Computed values

Calculations on the reaction MoCp(CO)2(NO)* → MoCp(CO)2* + NO* on Mo(110) precovered with 6.8 O per nm² (lateral cell area: 1.75 nm²) with r²SCAN+rVV10//rev-vdW-DF2 (remark: the same calculation in rev-vdW-DF2 missed its lab check on clean surfaces' barriers; an adsorbed state may be short-lived; only an estimate, as no saddle converged) yield an activation energy (E$_{a}$) relative to the adsorbed reactant state of 0.91 eV.
Calculations on an O vacancy neighboring Sc on the Hf site in ordered Hf$_{0.5}$Zr$_{0.5}$O$_{2}$ [Pc] (O site, 2 Hf + 1 Zr neighbours at a mean 2.11 Å, net moment 0 μB at charge +1 and 1 μB at charge 0) with DD-r²SCAN yield a generalized coordinate change ΔQ, charge states +1/0 of 2.84 amu^½ Å and a largest single-atom relaxation between charge states +1 and 0 of 0.21 Å.
With r²SCAN+rVV10, we obtain for an N atom (in C6H18N3Ti; bonded to 2 C and Ti, and to Ni of the surface) of the adsorbed product of the step Ti(NMe2)4 → Ti(NMe2)3* + NMe2* on bare (111)-oriented nickel surface (θ = 1.20 nm⁻²) (remark: the product may have lower forms) a d(N–C) of 1.46 Å, a d(N–Ti) of 2.03 Å, an adsorbate–surface N–Ni bond length of 2.05 Å and a vertical position with respect to the top non-H surface atom prior to adsorption of 2.3 Å.
Calculations on the oxygen vacancy with an added fluorine atom near the interface of amorphous SiO$_{2}$ deposited on β-Ga$_{2}$O$_{3}$($\bar{2}$01) (1.0 Å from interface 1 on the β-Ga$_{2}$O$_{3}$ side) with r²SCAN (remark: one site in one model; not checked against measurements) yield a passivation reaction energy (negative if exothermic) exchanging atoms with F2 molecules (Fermi level at mid-gap of β-Ga2O3) of -4.58 eV and a passivation reaction energy (negative if exothermic) from HF, releasing 1/2 H2 (Fermi level at mid-gap of β-Ga2O3) of -1.76 eV.
Calculations on boron nitride [P6$_{3}$/mmc] (hexagonal layered structure stretched along [2$\bar{1}$$\bar{1}$0], all other stress components relaxed) with r²SCAN+rVV10 yield a volume strain ε$_{V}$ in tension at ε = 1% of 0.8 %, a volume strain ε$_{V}$ in tension at ε = 2.5% of 1.9 %, a volume strain ε$_{V}$ in tension at ε = 5% of 3.6 %, a volume strain ε$_{V}$ in tension at ε = 7.5% of 6.0 %, a volume strain ε$_{V}$ in tension at ε = 10% of 7.8 % and a volume strain ε$_{V}$ in tension at ε = 12.5% of 9.2 %.
Calculations on a Zn atom (bonded to 4 O; 3.26 Å from the defect) at an O vacancy holding two H (charge 0; as two H on metals; the missing O was bonded to 4 Zn; nearest metals Zn at 1.6 Å, Zn at 2.1 Å, Zn at 2.1 Å, Zn at 2.7 Å and Zn at 3.5 Å) in amorphous ternary oxide containing gallium and zinc in a mole ratio of 1 to 5 with LAK on r²SCAN geometries (remark: such values missed their lab check; a learned potential made the glass; includes a lasting rearrangement of the glass; the sign means little, as η is near 1) yield a ⁶⁷Zn quadrupole coupling constant (C_Q) of -12.7 MHz.
With r²SCAN+rVV10, we obtain for a free-standing (210) film of 12 cation layers cut from antipolar orthorhombic (Pbca) ZrO2 (indexed on a 10.1 × 5.3 × 5.1 Å cell, bare) (remark: the same calculation in HSE06 missed its lab check; the k-mesh can miss a band edge) a depth of the bulk valence band maximum below the average of the two surface vacuum levels of 6.26 eV.
Calculations on the reaction [Sn(H$_{2}$O)$_{5}$]²⁺ + NH$_{3}$ ⇌ [Sn(NH$_{3}$)(H$_{2}$O)$_{4}$]²⁺ + H$_{2}$O in aqueous solution with DLPNO-CCSD(T)/CBS//B3LYP-D4 plus ωB97M-V/SMD solvation with no outer waters (remark: the same calculation in ωB97M-V/SMD missed its lab check; the method's mean absolute error on like measurements is 9.5 log units) yield a log10 K$_{assoc}$ at T = 25 °C of 6.2.
Calculations on a Ta vacancy neighboring Co on the Ta site in θ-tantalum(III) nitride [P$\bar{6}$m2] (at the global minimum of its migration energy profile) with r²SCAN (remark: a rival form or path lies close; not checked against measurements) yield an algebraically smallest eigenvalue of P$_{ij}$, the elastic dipole tensor (positive if the crystal expands) of -32.9 eV, an intermediate eigenvalue of the elastic dipole tensor (positive for lattice expansion) of -8.6 eV and a P$_{1}$ (elastic dipole principal values ordered P$_{1}$ ≥ P$_{2}$ ≥ P$_{3}$, positive for dilatation of the crystal) of -5.3 eV.
With PBEsol (partly with r²SCAN force constants) + T-matrix, we obtain for N on the O site in magnesium monoxide (charge-neutral, 1 unpaired spin) (remark: not checked against measurements; leaves out scattering by the defect's spin or reorientation; the change in the bonds probably reaches beyond the atoms calculated; sensitive to a small gap between the defect's levels) a minimum resonant phonon-scattering frequency, sharp or broad, from the phase shifts δ(ω) of 10 THz.
With r²SCAN + harmonic transition-state theory, we obtain for O interstitial migration in Ta$_{4}$N$_{5}$ [I4/m] (along [001], where transport is fastest, 1 bar O$_{2}$ atmosphere, treated as an ideal dilute solution without compound formation) (remark: not checked against measurements) a log10 permeability in atoms/(m·s) at 100 °C of -17.7, a log10 permeability in atoms/(m·s) at 400 °C of -2.0 and a log10 permeability in atoms/(m·s) at 800 °C of 5.4.
With r²SCAN+rVV10, we obtain for a substrate-free ZrO$_{2}$ film 6 cation layers thick, cut parallel to the (001) plane of the monoclinic P21/c crystal ((2×1) slab cell, clean, 1 Zn-for-Zr substitution and 1 V_O per 54 Å² surface unit cell, dopants in the surface cation plane) (remark: not checked against measurements; the k-mesh can miss a band edge) an ionization potential (IP) at the face nearest the dopants of 7.20 eV, an ionization potential on the side away from the dopants of 7.78 eV, an EA (surface nearest the dopants) of 3.24 eV, an E$_{vac}$ − E$_{CBM}$ at the far surface of 3.82 eV and a calculated VBM–CBM gap (counting any surface states) of 3.96 eV.
Calculations on interstitial H near the interface of Si3N4 on Si(001) (1.5 Å into the amorphous Si3N4 from interface 2, bonded to 1 N at charge +1, bonded to 1 Si at charge -1, Fermi level at the VBM of Si, against H2 molecules) with HISS (remark: one site in one model; the H stays a proton, with its electrons on the stack's own atoms; not checked against measurements) yield a ΔE$_{f}$, charge state 0 of 0.81 eV.
With LAK on r²SCAN geometries, we obtain for an In atom (bonded to 5 O; to 4 O without the defect; 2.12 Å from the defect) at an O vacancy (charge +2; the missing O was bonded to 1 In and 2 Ga; nearest metals Ga at 2.1 Å, In at 2.1 Å, Ga at 2.6 Å, Ga at 3.0 Å and In at 3.5 Å) in non-crystalline In–Ga–Zn oxide with [In]:[Ga]:[Zn] = 1:4:1 (remark: such values missed their lab check, which had only other elements; a learned potential made the glass) a nuclear quadrupole interaction constant C_Q(¹¹⁵In) of 108 MHz.
Calculations on initially bare Ir(100), after adsorbing 13.6 Cl per nm² (1.18 nm² cell) with r²SCAN+rVV10 (remark: a rebuilt layer, which a real surface needn't reach; this method missed its lab check on level shifts) yield a work function of 6.61 eV and a Δφ vs. the unmodified surface of 0.88 eV.
Calculations on gaseous GeH2(SiH3) (name: dihydrido(silyl)germanium) with G0W0@ωB97X-D3(BJ)//ωB97X-D3(BJ) (remark: not checked against measurements) yield a binding energy of the occupied level numbered 7 from the HOMO, degenerate sets counted once of 16.7 eV, a binding energy of the occupied level numbered 8 from the HOMO, degenerate sets counted once of 17.2 eV, a binding energy of the occupied level numbered 9 from the HOMO, degenerate sets counted once of 18.6 eV and a binding energy of the occupied level numbered 10 from the HOMO, degenerate sets counted once of 18.9 eV.
Calculations on N on O's site near the interface of amorphous HfO2 on amorphous SiO2 (1.3 Å into the amorphous HfO2 from interface 1, at a site bonded to 3 Hf) with HSE06 (remark: one site in one model; includes a wider rearrangement of the stack; not converged with the cell's size; an unsure charge correction; this method missed its lab check; includes rebonding) yield an offset ΔQ of the potential energy minima in the configuration coordinate diagram, +5/+2 of 33.3 amu^½ Å.
With HSE06, we obtain for N_O near the SiO$_{2}$/GaN polar-face interfaces (1.3 Å into amorphous SiO$_{2}$ from interface 1 (Ga face, (0001), of GaN), site bonded to 1 Ga + 1 Si) (remark: one site in one model; this method missed its lab check) a trap energy E$_{T}$ − E$_{V}$ for the 0/-1 transition, with respect to the GaN valence band of 2.05 eV, a depth of the (0/-1) level below the GaN conduction band minimum of 1.16 eV, a (0/-1) charge transition level above the a-SiO$_{2}$ VBM of 3.09 eV and a trap depth below the conduction band of amorphous SiO$_{2}$, 0/-1 transition of 4.38 eV.
Calculations on Ir on the C site in ditantalum carbide [P$\bar{3}$m1] (chemical-potential range limited by precipitation of the pure elements or by vacancies forming spontaneously, without other compounds as competing phases) with optB86b-vdW on r²SCAN geometries (remark: not checked against measurements) yield a defect formation energy of dissolved Ir, Ta-rich chemical potentials, bulk Ir reference of 4.47 eV and a defect formation energy of dissolved Ir, C-rich chemical potentials, bulk Ir reference of 6.45 eV.
With harmonic transition-state theory on r²SCAN+rVV10//rev-vdW-DF2, we obtain for the reaction Co(cyclo[C(CHCH3)CHCHCHCH])(EtCp)* → Co(EtCp)* + cyclo[C(CHCH3)CHCHCHCH]* on Co(0001) (remark: the same calculation in rev-vdW-DF2 missed its lab check on barriers; its magnetic state may differ from rev-vdW-DF2's; an adsorbate's ring lies on the surface, and has nearly left its metal) a log10 k$_{fwd}$ (s⁻¹) at 200 °C of 6.4, a log10 k$_{fwd}$ (s⁻¹) at 300 °C of 7.5 and a log10 k$_{fwd}$ (s⁻¹) at 400 °C of 8.3.
Calculations on Ir interstitial in a-SrTiO$_{3}$ (0 charge state, average over supercells) with DD-PBE0 on r²SCAN geometries (remark: not checked against measurements; a learned potential made the glass) yield a barrier to diffuse 10 Å from its lowest-energy site of 1.94 eV.
Calculations on the intermediate of the GeH$_{2}$(SiH$_{3}$)-OH + F⁻ reaction (Ge–O cleavage, aqueous, SiGe cluster model) (3 further explicit waters, etchant at 1 mol/L, associative path; at this point: adduct) with ωB97M-V/SMD//B3LYP-D4 yield a Wiberg bond order between the central Ge and the leaving O of 0.54, a charge of the central Ge in Knizia's intrinsic atomic orbital scheme of 0.67 e, a net atomic charge of the leaving O from IAO population analysis of -0.90 e and a Ge-F WBO (newly formed bond) of 0.23.
With PBEsol, we obtain for the band of the Ga-F stretch of F bonded to Ga and W (mixed with the Zn-O stretch of OH bonded to two Zn; one mode per cell) at the reacting site before the step O-H* + O-WF5* → (O)2WF4* + HF (earlier: WF6 binds at O-H and loses F as HF) on a-InGaZnO$_{4}$ (6.9 OH/nm²) (A$_{cell}$ = 1.2 nm²) (remark: not checked against measurements; one small patch, and a learned potential made the glass; less sure, as it couples to atoms that were held) a per-cell infrared absorption intensity for light polarized normal to the surface of 3.9 km/mol.
Calculations on GaAlAs2 (P-4m2) with C on 3.12% of the Ga sites (3.4×10²⁰ cm⁻³) (ordered alloy, periodic array of neutral dopants, at the undoped r2SCAN lattice, site symmetry -42m) with r²SCAN (remark: not checked against measurements) yield a mean nearest-neighbour distance of carbon of 2.165 Å, a C off-center displacement of 0.00 Å and an average bond length of the replaced host atom before doping of 2.460 Å.